crystal	space group	case	functional	remark	ΔE_sub [eV]
Bi2Te3-type indium sesquitelluride	No. 166	Re-on-In substitution (Re_In), 1 out of 14	DFT-PBEsol	doubtful: it includes the strain energy of another functional's geometry	1.85
intermetallic FePt3	No. 123	Ni-on-Fe substitution (Ni_Fe), 1 out of 8	DFT-HSE06	-	0.83
Pd2Si (dipalladium silicide)	No. 157	Mn-on-Pd substitution (Mn_Pd) (11-fold site), 1 out of 18	r²SCAN+rVV10	-	0.53
cubic FeBaO3	-	vanadium-on-Fe substitution, 1 out of 7	DFT-PBEsol	-	-4.41
VSi2	P3212	Zr substituting for V, 1 in 9	r²SCAN+SOC	doubtful: it includes the strain energy of another functional's geometry	0.69
ScTe	P63/mmc	Na substituting for Sc, 1 in 16	r²SCAN+rVV10	-	-0.05
Mg2ZrTiN4 (magnesium zirconium titanium nitride)	No. 10	Ta-on-Zr substitution (Ta_Zr), 1 out of 4	r²SCAN+SOC	doubtful: it includes the strain energy of another functional's geometry	0.69
ThIr2Ge2 (thorium iridium germanide)	No. 67	As-on-Ge substitution (As_Ge) (5-fold site), 1 out of 12	DFT-HSE06	-	-0.10